Calculated properties

formula; space group; case; method; remark; result
monoclinic ZrO2; P2_1/c; La–Ta defect pair (La_Zr–Ta_Zr), charge +1, spin 1/2, about C1 symmetry, nucleus: O with 3 Zr at 2.06 to 2.16 Å, 2.79 Å from the atom with the most spin; PBEsol on HSE06 geometries; "a lower, rearranged state exists; the sign means little, as η is near 1"; ¹⁷O quadrupolar coupling constant CQ -0.53 MHz
hydrogen-passivated Si0.5Ge0.5(100)-2×1 surface (one H on each dimer atom); -; "Cl atom (in Cl3Ga; bonded to Ga, and to Si of the surface) of reacted GaCl3 (inserted into a surface Ge-Si bond), at a coverage of 0.82/nm²"; PBEsol ΔSCF on r²SCAN+rVV10 geometries; "its lab check passed, but had no case like this; one random arrangement of the alloy; other products may be lower"; EB(Cl 2p3/2) (adsorbate-free surface E_vac = 0, calibrated to one experimental line) 204.34 eV
Cl-dosed clean Cu(111), 9.1 Cl atoms/nm²; -; one impact of a neutral 25 eV Ar atom, θ = 0°, aim point 0.1 Å from the topmost Cu atom, impact parameters 1.83 Å to Cl at 1.6 Å above the top and 1.97 Å to Cl at 1.6 Å above the top, T = 0 K, at peak force on the projectile; PBEsol on r²SCAN geometries; "not checked against measurements; one trajectory, not a mean"; E_pot relative to the resting slab plus the isolated projectile 10.91 eV
TaN (WC prototype), (10-11) twin boundary, Cu interstitial; -; solute coverage of one atom per 0.90 nm²; RPBE; not checked against measurements; minimum segregation energy over all sites, referenced to an interstitial site in bulk TaN (negative = attractive) -2.75 eV
a-La2Si2O7; -; reaction Si-O + CH3OH → Si-OCH3 + H-O of one molecule with one Si-O bond, attack at the Si of one SiO4 unit, 1.66 Å bond taken as typical, leaving O shared by 2 Si with a bridging angle of 118°; r²SCAN on r²SCAN+rVV10 geometries; "the same calculation in r2SCAN+rVV10 missed its lab check on reaction energies; a learned potential made the glass; other bonds change too; the search is unsure in glasses with a metal"; reaction energy ΔE referenced to the isolated molecule and the bare glass, negative if favorable 1.45 eV
Si3N4 on the polar faces of Al0.25Ga0.75N; -; "N vacancy (charge 0; spin moment 1 μB; 3.7 Å into the amorphous Si3N4 from the interface at the N face (000-1) of Al0.25Ga0.75N; nearest its centre are Si at 1.1 Å, Si at 2.2 Å and Si at 2.3 Å) in a stack"; PBEsol on HSE06 geometries; "atoms' shifts narrowly missed their lab check; one small model of the interface; the carrier is trapped on other atoms nearby"; "defect-induced initial-state ΔEB(N 1s) for one atom at a distance of 2.9 Å from the defect center 0.01 eV; defect-induced initial-state ΔEB(Si 2p) for one atom at a distance of 3.1 Å from the defect center 0.17 eV; defect-induced initial-state ΔEB(N 1s) for one atom at a distance of 3.2 Å from the defect center -0.25 eV; change in N 1s binding energy on introducing the defect (initial-state model, single atom, lower in value of 2 kinds of site 3.3 Å from the defect centre) -0.35 eV; defect-induced N 1s core-level binding energy shift (initial-state approximation, single atom at 3.3 Å from the defect centre, higher-valued of 2 groups there) -0.03 eV; defect-induced initial-state ΔEB(Si 2p) for one atom at a distance of 3.3 Å from the defect center 0.24 eV"
Pb2ZrTiO6; R3m; Be on Ti's site; DFT-HSE06; the host's gap is unsure; "(0/2-) defect level above the top of the valence band 0.51 eV; (0/2-) defect level below the bottom of the conduction band 3.41 eV"
wurtzite GaN; P63mc; Ag on Ga's site, charge 0, spin 1, about Cs symmetry, nucleus: Ga with 4 N at 1.93 to 1.95 Å, 1.93 Å from the atom with the most spin, mean of 2 alike; DD-PBE0 on HSE06 geometries; the isotropic part lacks core polarization; "isotropic hf interaction constant a of ⁶⁹Ga -32.8 MHz; b(⁶⁹Ga) (axial hf term, A∥ = a + 2b) -0.60 MHz"
the reaction MoO2* → MoO* + O* on Mo(110) precovered with 7.1 C per nm²; -; 1.12 nm² cell; r²SCAN+rVV10//rev-vdW-DF2; "the same calculation in rev-vdW-DF2 missed its lab check on clean surfaces' barriers; the surface itself rearranges; the layer rearranges into a higher form than its reference, and a lower one may exist; the layer rearranges into a lower form than its reference; the layer has a lower arrangement that the search missed; the search may have missed a lower arrangement of the layer; may include a further rebuilding of the surface"; Ea of the reverse step, with the products adsorbed apart as the reference 2.26 eV
interstitial O at the Σ3 (112)[1-10] symmetric tilt grain boundary in diamond-cubic Si; -; defect charge 0, 1 atom per 1.45 nm² of GB plane; DFT-PBEsol; not checked against measurements; segregation energy at the most stable site, relative to an interstitial site in bulk Si (negative = favorable segregation) -0.71 eV
BOC(CF3)(CHC(CF3)(O)) adsorbed on Rh(100); -; -; r²SCAN+rVV10//rev-vdW-DF2; the same calculation in rev-vdW-DF2 missed its lab check; ΔEf (references: BH3(g), H2O(g), CH4(g), HF(g), H2(g)) 5.51 eV
beta-SiC; -; N at an interstitial site (N_i), spin state with total moment 0 μB for defect charge +1 and 1 μB for defect charge 0; HISS; "the spin is unsure; such values missed their lab check"; "energy released on relaxing charge state +1 from the equilibrium geometry of charge state 0 to its own 0.49 eV; mean number of phonons emitted (Huang–Rhys factor) on relaxing in charge state +1 from the charge 0 geometry 5.3; effective mode energy in charge state +1, one-dimensional +1/0 configuration coordinate 90 meV; energy released on relaxing charge state 0 from the equilibrium geometry of charge state +1 to its own 0.52 eV; mean number of phonons emitted (Huang–Rhys factor) on relaxing in charge state 0 from the charge +1 geometry 5.4; effective mode energy in charge state 0, one-dimensional +1/0 configuration coordinate 93 meV"
C; Fd-3m; Al on C's site next to Mg on C's site, charge +1, spin 1, about C3v symmetry, nucleus: C with 4 C at 1.53 to 1.54 Å, 2.39 Å from the atom with the most spin, mean of 6 alike; PBEsol on HSE06 geometries; -; "¹³C Fermi contact term a 9.50 MHz; dipolar ¹³C hyperfine coupling constant T (A∥ = a_iso + 2T) 2.25 MHz; spin-up minus spin-down electron count in the atom's Voronoi cell 0.033 electrons"
Ge4Se3S; P-1; I-for-S substitution (I_S), ordered alloy; r²SCAN+rVV10 with HSE06 band edges + a hydrogenic model with r²SCAN's band mass; this method missed its lab check; "(+/0) defect level above the top of the valence band 1.44 eV; (+/0) defect level below the bottom of the conduction band 0.01 eV"
monoclinic Ga2O3; -; Fe–H defect pair (Fe_Ga–H_i), 6-fold O-coordinated Ga site, mean distance 2.00 Å, total magnetic moment 4 μB for q = +2 and 5 μB for q = +1; HISS + one-dimensional multiphonon theory with HSE06 coupling; "the pair isn't bound at some charges; the host also self-traps holes; the repulsion is overstated; such values missed their lab check badly, and real capture can be far faster"; hole trapping cross-section at 300 K, direct multiphonon mechanism, trap charge +1 before capture 2.2e-21 cm²
alpha-quartz GeO2; P3_121; F–Si defect pair (F_O–Si_Ge), charge +1, C1 symmetry, local vibrational mode: the 3rd highest of 9; HSE06 at r²SCAN's lattice; "its lab check passed, but had no case like this; may lie within the host's longitudinal optical band"; harmonic vibrational wavenumber 1048 1/cm